Simulation summary

| Compound | Symmetry | Case | Method | Remark | Result |
|---|---|---|---|---|---|
| amorphous In-Ga-Zn oxide (In:Ga:Zn = 1:3:6) | - | Ga atom (neighbours O at 1.86, 1.88, 1.93 and 2.17 Å; H at 1.63 Å; nearest metal Zn at 2.89 Å; 1.63 Å from the defect) at an O vacancy holding one H (charge -1; as H on metal; the missing O was bonded to 1 In, 1 Ga and 2 Zn; nearest metals Zn at 1.6 Å, Zn at 1.8 Å, Ga at 2.2 Å, In at 2.3 Å and Zn at 2.6 Å) | HSE06 on r2SCAN geometries | such values missed their lab check; a learned potential made the glass; it may ionize in a larger cell; metals trap two of the electrons, and in HSE06 such forms are almost never as stable as charge +1 | ⁷¹Ga QCC (C_Q) -12.3 MHz; EFG asymmetry parameter η 0.62 |
| amorphous mixed oxide of indium, gallium and zinc in the atomic proportions 1:4:1 | - | Ga atom (bonded to 4 O; 3.92 Å from the defect) at interstitial H (charge -1; as a hydroxyl; nearest metals Ga at 2.4 Å, In at 2.7 Å, Ga at 3.0 Å, Ga at 3.3 Å and Ga at 3.4 Å) | HSE06 on r2SCAN geometries | such values missed their lab check; a learned potential made the glass; metals trap two of the electrons, and in HSE06 such forms are almost never as stable as charge +1; includes a lasting rearrangement of the glass | ⁷¹Ga QCC (C_Q) 15.5 MHz |
| 4H-SiC | - | defect pair of carbon-site sulfur and silicon-site vanadium, 4H polytype, charge +2, spin 1/2, on the quasi-cubic site of C and the quasi-cubic site of Si, about Cs symmetry, nucleus: C with 3 Si at 1.87 to 1.92 Å and 1 V at 1.88 Å, 1.88 Å from the atom with the most spin | DD-PBE0 on HSE06 geometries | - | ¹³C Fermi contact term a -15.1 MHz; dipolar part of the ¹³C hyperfine interaction, (A∥ − A_iso)/2 -1.96 MHz; spin-up minus spin-down electron count in the atom's Voronoi cell -0.043 electrons |
| OH/H-terminated Si(100)-(2×1) (one of each per dimer, all OH on the same side of the dimer row) | - | reaction O-H* + O-Sn(NMe2)3* → (O)2Sn(NMe2)2* + HNMe2 (later ligand exchange; following O-H* + Sn(NMe2)4 → O-Sn(NMe2)3* + HNMe2; the grafted Sn is bonded to one O of the surface), A_cell = 1.18 nm² | HSE06-D3(BJ)//r2SCAN+rVV10 | not checked against measurements; may be largely strain | energy of reaction including desorption of the gaseous product 0.35 eV; reaction energy excluding product desorption -0.14 eV; desorption energy of the gas-phase product 0.50 eV |
| Ge(111):F (1 F per top Ge) | - | etch step (*Ge)2GeF2 + H2O(g) → (*Ge)GeF2(OH) + *GeH (H2O breaking the Ge-Ge back bond; once the site has reacted with 1 F2), A_cell = 1.25 nm² | HSE06-D3(BJ)//r2SCAN+rVV10 | r2SCAN+rVV10 missed its lab check on barriers; an adsorbed atom starts beneath the surface | activation energy from the adsorbed state 1.29 eV; saddle-point energy relative to the separated-reactant asymptote 0.81 eV; reverse barrier 0.52 eV |
| h-BN | - | aluminum–boron defect pair (Al_B–B_N), at the measured lattice, charge +3, spin 1/2, about Cs symmetry, nucleus: Al with 3 N at 1.98 to 1.99 Å and 1 B at 2.13 Å, part of the defect, 2.13 Å from the atom with the most spin | HSE | the isotropic part lacks core polarization | principal ²⁷Al hyperfine coupling of smallest magnitude 174 MHz; intermediate-magnitude principal component of A(²⁷Al) 175 MHz; largest-magnitude principal value of the ²⁷Al hyperfine tensor 192 MHz |
| Hf | P63/mmc | one fluorine atom captured by a single vacancy, F coordinated by 3 Hf, vacancy formation energy included, F referenced to gas-phase F2 | PBEsol on rescaled r2SCAN geometries | not checked against measurements | E_sol (no ZPE) -1.79 eV; dissolution energy with r2SCAN zero-point correction -1.78 eV |
| rutile GeO2 | P42/mnm | germanium-site platinum, charge +1, spin 1/2, about D2h symmetry, nucleus: Ge with 6 O at 1.85 to 1.92 Å, 2.94 Å from the atom with the most spin, mean of 2 alike | HSE | the isotropic part lacks core polarization | ⁷³Ge Fermi contact hyperfine interaction 1.98 MHz; b(⁷³Ge) (hyperfine tensor with A∥ = a + 2b) -0.04 MHz |
| W impurity in a Σ7 [-111](321) symmetric tilt boundary of FCC Ir | - | taking the place of iridium atoms, 3.62 solute atoms per square nanometre | r²SCAN | the solute's site lies off the boundary plane | closest W-Ir approach 2.61 Å; Bader charge on the tungsten solute 1.34 e; expansion normal to the boundary relative to the clean boundary 0.02 Å |
| reaction MoH2Cp2* → MoHCp2* + H* on Mo(321) precovered with 6.6 CO per nm² | - | slab cell with a surface area of 1.67 nm² | harmonic transition-state theory on optB88-vdW//rev-vdW-DF2 | the same calculation in rev-vdW-DF2 missed its lab check on clean surfaces' barriers; may be too fast, as any rise to the separated fragments isn't counted | log₁₀ of the reaction probability per gas-surface collision at 300 °C, without blocking by the layer 0.0 |
| B-Ta2O5 | C2/c | Fe on Ta's site | r²SCAN | - | unpaired electron count at charge +1 4; unpaired electron count at charge 0 3; unpaired electron count at charge -1 4; unpaired electron count at charge -2 5; unpaired electron count at charge -3 4; Fe local moment for q = +1 (PAW sphere) 2.16 μB |
| zircon-type ZrSiO4 | - | silicon-site aluminum, charge 0, spin 1/2, about Cs symmetry, nucleus: Al with 4 O at 1.70 to 1.82 Å, part of the defect, 1.82 Å from the atom with the most spin | r2SCAN on HSE06 geometries | a lower, rearranged state exists | spin-up minus spin-down electron count in the atom's Voronoi cell -0.009 electrons |
| gaseous CrOCl4 | - | name: tetrachlorooxochromium | B2GP-PLYP-D3(BJ)//ωB97X-D3(BJ) | not checked against measurements | vertical IE 11.22 eV |
| α-Al2O3 | R-3c | Zn on Al's site next to interstitial H, charge -1, spin 1/2, about C3 symmetry, nucleus: O with 4 Al at 1.88 to 1.99 Å and 1 H at 2.04 Å, 2.04 Å from the atom with the most spin, mean of 3 alike | r2SCAN on HSE06 geometries | this charge is never the stable one; in a test radical the isotropic part was over 25% off the all-electron value | ¹⁷O A_iso -40.6 MHz; ¹⁷O anisotropic hfi parameter (A∥ − a)/2 -9.40 MHz |
| (0001)-oriented wurtzite AlN between shorted (111)-oriented vanadium electrodes | - | 8 cation layers thick, bcc V strained to match the film, abrupt interfaces, single domain | RPBE on r2SCAN+rVV10 geometries | the same calculation in HSE06 missed its lab check; an electrode reconstructed | Φn (P pointing away from the interface) 2.28 eV; Schottky barrier for electrons ΦBn (P toward the contact) 2.02 eV; p-type SBH (polarization away from the interface) 2.05 eV; hole injection barrier at the electrode to which the polarization points 2.31 eV |
| amorphous Ga-Zn oxide (Ga:Zn = 1:2) | - | O atom (neighbours Ga at 1.85 Å (which has 4 O), Zn at 1.90 Å (4 O), Zn at 1.97 Å (4 O); 3.88 Å from the defect) at interstitial H (charge -1; as H on metal; nearest metals Ga at 1.6 Å, Ga at 2.4 Å, Zn at 3.0 Å, Zn at 3.2 Å and Zn at 3.3 Å) | r²SCAN | such values missed their lab check; a learned potential made the glass; usually not the lowest form at this charge; includes a lasting rearrangement of the glass | ¹⁷O QCC (C_Q) -6.33 MHz; EFG asymmetry parameter η 0.73 |
| Si dangling bond with three Si back-bonds in the near-interface region of Si(001) covered by HfO2 | - | 0.7 Å into the Si from interface 2, the lower (001) face of Si against HfO2, total charge 0, reaction: Si-H + HCl → Si-Cl + H2 | RPBE | one path at one site in one model; not checked against measurements | total-energy change from separated reactants to separated products -0.34 eV |
| Hf1 O2 | Pca21 | nitrogen–scandium defect pair (N_O–Sc_Hf), charge +3, at a 3-fold site of O, C1 symmetry, atom: the defect's N, with 2 O, 1 Sc and 1 Hf as neighbours | r²SCAN | - | largest principal self-force constant with all other atoms frozen 43.2 eV/Å²; middle eigenvalue of the on-site force-constant matrix with all other atoms held fixed 26.8 eV/Å²; smallest eigenvalue of the on-site force-constant matrix with all other atoms held fixed 9.15 eV/Å² |
| β-Si3N4(0001) slab with 6.0 F and 6.0 NH per nm² on its surface | - | intact adsorbed AlEt3, adsorption density 0.67 nm⁻² | r2SCAN on r2SCAN+rVV10 geometries | at best metastable, as a reacted form is lower | vacuum-level shift upon adsorption (vs. the adsorbate-free surface) 0.27 eV |
| S diffusion along the Σ17 (410)[001] symmetric tilt grain boundary in fcc Cu | - | - | GGA-PBEsol | the same calculation in r2SCAN missed its lab check; may depend on the cell's width | migration activation energy Em of interstitial(cy) S parallel to [1-40] 1.26 eV |
| Al2 Cu1 | I4/mcm | fluorine–vacancy defect pair (F_i–V_Cu) | PBEsol + defect scattering theory | not checked against measurements; only metastable, as the same atoms are lower as a pair | isotropic average of the dilute-limit defect resistivity per at.% 7.31 μΩ cm per at.% |
| HBr* decomposition into Br* and H* on the Si-terminated (112) surface of the tetragonal polymorph of WSi2 precovered with 6.4 Br atoms per nm² | - | slab cell with a surface area of 1.24 nm² | r2SCAN+rVV10//rev-vdW-DF2 | the same calculation in rev-vdW-DF2 missed its lab check on clean surfaces' barriers; the surface itself rearranges; the layer has a lower arrangement that the search missed | activation energy from the adsorbed reactant 0.51 eV |
| gas-phase dissociative ionization e⁻ + BMe2(acac) → BMe(acac) + CH3⁺ + 2 e⁻ | - | acac: acetylacetonato | B2GP-PLYP-D3(BJ)//ωB97X-D3(BJ) | not checked against measurements | thermochemical threshold at 0 K 12.04 eV |
| reaction Ru(CH3NC(CH3)NCH2)(Me-amd)* → Ru(Me-amd)* + CH3NC(CH3)NCH2* on Ru(10-15) | - | Me-amd: N,N'-dimethylacetamidinate | harmonic transition-state theory on rev-vdW-DF2 | this method missed its lab check on barriers | log10 of the forward rate constant in s⁻¹ at 200 °C 11.2; log10 of the forward rate constant in s⁻¹ at 300 °C 11.5; log10 of the forward rate constant in s⁻¹ at 400 °C 11.6; log10 of the reverse reaction rate per site in s⁻¹ at unit coverages and 300 °C 7.1 |
| cubic SrTiO3 (Pm-3m) doped with Sb on 3.7% of the Ti sites (6.2×10²⁰ cm⁻³) | - | neutral dopants on a regular lattice, r2SCAN cell of the dopant-free crystal, SOC off | TASK on r2SCAN geometries | not checked against measurements; forms that distort the whole host were lower | doping-induced valence band edge shift (aligned at the host cores) -0.050 eV; remaining spectral weight at the top of the valence band 100 %; Sb character at the top of the valence band 0.0 %; CBM shift upon doping, with host-core alignment 0.068 eV; unfolded spectral weight of the conduction band minimum 90 %; CBM weight on Sb 0.1 % |
| transition state of the gas-phase abstraction Ir(Me-amd)(CO)2 + O → Ir(CH3NC(CH3)NCH2)(CO)2 + OH | - | triplet path; Me-amd: N,N'-dimethylacetamidinate | ωB97X-D3(BJ) | - | absolute value of the imaginary frequency 1910 cm⁻¹; length of the additional Ir-O bond between the two reactants 2.12 Å; Ir-O Mayer bond order (extra bond between the reactants) 0.71; Hirshfeld partial charge summed over the first reactant's atoms 0.34 e; α minus β electron population on the first reactant's atoms 1.21 |
| a Si dangling bond (backed by three C) near the interface of SiO2 on the polar faces of 4H-SiC | - | 0.8 Å into the 4H-SiC from interface 1, the Si face, (0001), of 4H-SiC against SiO2, total charge 0, reaction: among the atoms of Si-H + H2S, a step that breaks Si-H and S-H and forms Si-H, Si-S and O-H | r2SCAN + harmonic transition-state theory | one path at one site in one model; a more direct path may be much lower; only H's modes are counted; no tunnelling; not checked against measurements | H/D KIE for the forward step at 125 °C 1.9; H/D KIE for the forward step at 400 °C 1.6; deuterium kinetic isotope effect (kH/kD) for the backward reaction at 125 °C 2.4; deuterium kinetic isotope effect (kH/kD) for the backward reaction at 400 °C 1.7 |
| α-cristobalite SiO2(101) with 4.9 single silanols per nm² | - | band of the bend of OH bonded to Si (the 2nd highest in wavenumber of 6 such; one mode per cell) at the reacting site before the step Si-O-H* + HfCl4 → Si-O-HfCl3* + HCl (earlier: SiCl4 binds at O-H and loses Cl as HCl, then H2O replaces the grafted group's Cl with OH, releasing HCl (three times)), 1.6 nm² cell | r2SCAN+rVV10 | not checked against measurements | per-cell infrared absorption intensity for light polarized normal to the surface 20 km/mol |
| clean Co(0001) | - | ordered monolayer of the carboxylic acid C12H24O3 (R-COOH → RCOO* + ½ H2, R = 11-hydroxyundecyl), 3.81 molecules/nm², 1 per cell | r2SCAN+rVV10 on rev-vdW-DF2 geometries | not checked against measurements | reaction energy per molecule relative to the uncoated surface and gas-phase molecules (negative = favorable) -1.99 eV; WF of the uncoated surface 5.12 eV |
| amorphous mixed oxide of indium, gallium and zinc in the atomic proportions 3:1:2 | - | In atom (bonded to 6 O; 3.26 Å from the defect) at an O vacancy holding one H (charge -1; as H on metal; the missing O was bonded to 1 In, 1 Ga and 2 Zn; nearest metals Ga at 2.0 Å, Zn at 2.1 Å, Zn at 2.1 Å, In at 2.5 Å and Ga at 3.3 Å) | HSE06 on r2SCAN geometries | such values missed their lab check, which had only other elements; a learned potential made the glass; it may ionize in a larger cell; metals trap two of the electrons, and in HSE06 such forms are almost never as stable as charge +1 | ¹¹⁵In C_Q -191 MHz |
| Bi1 Sb1 Te3 | P2/m | antimony-site lead, atomically ordered alloy, each species in equilibrium with its pure elemental phase | r2SCAN+rVV10 with HSE06 band edges | an unsure finite-size correction; not checked against measurements | formation energy ΔEf with the Fermi level at the center of the bandgap -0.67 eV; equilibrium charge state for a mid-gap Fermi level -1 e |
| (111)-oriented Al1 Fe1 surface | Pm-3m | slab thickness 16.4 Å, surface cell 1×1, ions relaxed, plane spacing d = 0.82 Å at the cut, as-cut terminations Fe and Al, Al side, Fe atom at depth 2.41 Å (outermost atom at 0) | r²SCAN | a lower, probably false magnetic state was set aside | vertical shift from the bulk lattice site (positive towards the vacuum) 0.01 Å; in-plane displacement from the bulk position 0.00 Å; Bader effective charge Q -1.98 e; d_min(Fe-Al) 2.415 Å |